divanadium nitride [P$\bar{3}$1m, #162], solute Mn atoms, chemical potentials bounded by the elemental phases or spontaneous vacancy formation, competing compounds not considered by PBEsol on r2SCAN geometries (remark: the same calculation in r2SCAN missed its lab check) → equilibrium activation energy Q for diffusion via V vacancies in the V-rich limit, measured from its lowest-energy site 5.08 eV, activation energy for V-vacancy-mediated diffusion at equilibrium under N-rich conditions, referenced to the most stable site 3.39 eV